Simulation summary

Formula & Symmetry & System & Functional & Substitutional energy [eV] \\
\hline
Zr₄WC₅ & No. 166 & Hf-for-Zr substitution (site 1 of 2), 1 in 16 & GGA-PBE & -0.1 \\
hexagonal tungsten silicide & - & Nb-for-W substitution, 1 in 9 & r²SCAN & -1.0 \\
NbCo₂ & No. 227 & Ta-for-Nb substitution, 1 in 8 & GGA-PBEsol & -0.2 \\
C (carbon) & No. 206 & Ga substitutional, 1 in 32 & MACE-MPA-0+D3(BJ) (machine-learned potential) & 4.4 \\